DFT results

r2SCAN gives CoNiPt6 (P4/mmm) a states at the Fermi level per eV per atom of its element (Co 3d) of 0.66, a states at the Fermi level per eV per atom of its element (Ni 3d) of 2.16 and a states at the Fermi level per eV per atom of its element (Pt 5d) of 0.96. r2SCAN gives Al1 Pd1 Zr4 (I422) a states at the Fermi level per eV per atom of its element (Zr 4d) of 1.24, a states at the Fermi level per eV per atom of its element (Pd 4d) of 0.26 and a states at the Fermi level per eV per atom of its element (Al 3p) of 0.35. r2SCAN predicts that O1 Sc2 Y1 Zr1 (P4/mmm) has a states at the Fermi level per eV per atom of its element (Y 4d) of 0.73, a states at the Fermi level per eV per atom of its element (Sc 3d) of 0.72, a states at the Fermi level per eV per atom of its element (Zr 4d) of 1.25 and a states at the Fermi level per eV per atom of its element (O 2p) of 0.027. r2SCAN gives Al8 Sr1 Y3 (P3m1) a states at the Fermi level per eV per atom of its element (Sr 4d) of 0.58, a states at the Fermi level per eV per atom of its element (Y 4d) of 1.04 and a states at the Fermi level per eV per atom of its element (Al 3p) of 0.32. r2SCAN+U predicts that BiCr2WO8 (Cmmm) has a states at the Fermi level per eV per atom of its element (Bi 6s) of 0.21, a states at the Fermi level per eV per atom of its element (Bi 6p) of 0.013, a states at the Fermi level per eV per atom of its element (Cr 3d) of 0.070, a states at the Fermi level per eV per atom of its element (W 5d) of 0.13 and a states at the Fermi level per eV per atom of its element (O 2p) of 0.069. r2SCAN+rVV10 predicts that Ba5 Bi4 Sr1 (C2/m) has a states at the Fermi level per eV per atom of its element (Ba 5d) of 0.064, a states at the Fermi level per eV per atom of its element (Sr 4d) of 0.044, a states at the Fermi level per eV per atom of its element (Bi 6s) of 0.001 and a states at the Fermi level per eV per atom of its element (Bi 6p) of 0.061. r2SCAN gives Cr1 Fe12 Ge3 (Pm-3m) a states at the Fermi level per eV per atom of its element (Cr 3d) of 0.91, a states at the Fermi level per eV per atom of its element (Fe 3d) of 0.88, a states at the Fermi level per eV per atom of its element (Ge 4s) of 0.037 and a states at the Fermi level per eV per atom of its element (Ge 4p) of 0.29. r2SCAN predicts that Ca1 La1 Pt2 (Fm-3m) has a states at the Fermi level per eV per atom of its element (Ca 3d) of 0.22, a states at the Fermi level per eV per atom of its element (La 5d) of 0.74, a states at the Fermi level per eV per atom of its element (La 4f) of 0.051 and a states at the Fermi level per eV per atom of its element (Pt 5d) of 0.15.